| formula | symmetry | system | method | remark | result |
|---|---|---|---|---|---|
| Co4CuAgAl2 | No. 65 | (001) plane strained biaxially by +3% | r2SCAN | - | perpendicular strain ε⊥ along the (001) normal -2.154 % |
| EuRhSi | No. 129 | - | r2SCAN | - | average volume per atom 20.6 Å3/atom |
| AuIn2Sn | No. 119 | - | HSE06 | - | N(E) within ~0.2 eV of EF 0.387 states/eV per atom; mean Fermi speed 13.10 10⁵ m/s |
| CaCu3B2 | No. 191 | - | LDA | - | average volume per atom 11.3 Å3/atom |
| Li5VO5 | No. 12 | - | PET-OMAD-S+D3(BJ) (machine-learned potential) | without LO-TO splitting | highest-frequency Γ mode without LO–TO splitting 704 1/cm |
| SrAlInSnO6 | R3 | -1% biaxial strain in the (11-20) plane | PET-OMat-S (machine-learned potential) | - | strain energy 1.823 meV atom⁻¹; avg. in-plane stress (+ = tension) -1.959 GPa |
| NbRhCu | No. 107 | - | PBEsol | - | average volume per atom 14.4 Å3/atom |
| KLaIn2Br6 | No. 146 | - | r2SCAN+rVV10 | doubtful | directionally averaged hole effective mass (harmonic mean) 2.135 m₀ |
| Mg5S4Te | I-4m2 | +2% biaxial strain in the (001) plane | MACE-MPA-0 (machine-learned potential) | - | strain energy 2.587 meV atom⁻¹; avg. in-plane stress (+ = tension) 0.822 GPa |
| CuC2N3 | No. 63 | - | vdW-DF3-opt1 | doubtful: it relaxed to a cell whose proportions differ from the given one's by over 8% | calculated band gap 1.90 eV |
| ZrZn | No. 221 | - | r2SCAN | doubtful | resistivity ρ at 300 K 27.9 μΩ-cm |
| Ti2AgCuAl2 | No. 187 | - | HSEsol+SOC | - | calculated band gap 0.00 eV |
| Y2CuZnP2O2 | No. 115 | - | MACE-MPA-0 (machine-learned potential) | - | ΔEf -1.87 eV/atom |
| KBa2AgBr6 | No. 146 | - | r2SCAN+SOC | - | average volume per atom 38.4 Å3/atom |
| Cu2GaBS4 | No. 82 | +3% strain applied along the [100] axis | PBEsol | - | strain energy 3.915 meV atom⁻¹; uniaxial tensile stress (negative in compression) 2.673 GPa |
| Ni2Ge | No. 194 | - | LDA | - | lowest zone-center optical phonon frequency (negative if imaginary) 99.91 1/cm |
| MgTi2B6 | P6/mmm | - | MS-B86bl | - | average volume per atom 8.9 Å3/atom |
| MnAl2Te4 | No. 121 | +2.25% [001]/[110] shear strain | PBEsol+DMFT | - | maximum long-time d-shell magnetic moment in the paramagnetic phase 4.812 μ_B; maximum equal-time d-shell moment 4.833 μ_B |
| PbSnSe2 | No. 123 | (001) plane strained biaxially by -1.6% | r2SCAN+SOC | - | strain energy 6.958 meV atom⁻¹; avg. in-plane stress (+ = tension) -2.544 GPa |
| MgZn2Hg3S5Se | No. 8 | - | HSE06 | - | calculated band gap 1.38 eV |
| TiNi2Si2 | No. 139 | - | HSE06 | - | N(E) within ~0.2 eV of EF 0.513 states/eV per atom; arithmetic mean of the Voigt and Reuss shear moduli 62.30 GPa; Hill Young's modulus EH 167.9 GPa; elastic stiffness constant C11 211.3 GPa; elastic stiffness constant C12 157.4 GPa; elastic stiffness constant C13 156.0 GPa |
| Ag4InBi3Sb4 | No. 6 | - | OFR2 | doubtful: it relaxed to a cell whose proportions differ from the given one's by over 8% | average volume per atom 25.2 Å3/atom |
| PdNiTe4 | No. 10 | +4.5% [001]/[010] shear strain | r2SCAN+D3(BJ) | - | calculated band gap 0.00 eV |
| VAl | No. 51 | - | r2SCAN | - | N(E) within ~0.2 eV of EF 0.824 states/eV per atom; mean Fermi speed 2.475 10⁵ m/s; structural energy difference relative to the Cmmm form 27.56 meV atom⁻¹ |
| MgFeO4 | No. 30 | using the MgRuO4 cell parameters | TM | - | magnetic moment 0.33 μB per atom |
| KAuSe | No. 62 | - | PBEsol | - | average high-frequency dielectric constant 4.693; directionally averaged long-wavelength refractive index 2.166 |
| Sc2VAlN | No. 123 | - | HSE06 | - | calculated band gap 0.00 eV |
| ordered Mg0.2Cd0.8Se | No. 160 | (0001) plane strained biaxially by -2.4% | r2SCAN | - | calculated band gap 1.25 eV |
| BaLaO2Cl | No. 99 | - | PBEsol | doubtful: two programs disagree under PBEsol | directionally averaged hole effective mass (harmonic mean) 4.942 m₀ |
| Mo2IrCuAl2 | No. 22 | - | PBEsol | - | calculated band gap 0.00 eV |
| Mg2GeSe4 | No. 227 | under an applied pressure of 4.5 GPa | r2SCAN | - | average volume per atom 21.6 Å3/atom |
| HfPb2GeO8 | No. 35 | - | vdW-DF2 | - | average volume per atom 14.0 Å3/atom |